DFT results

Rb2AgNbSe4 (space group Fddd), (100) surface, 6.0 Å film by GGA-PBEsol -> CBM depth below vacuum 3.75 eV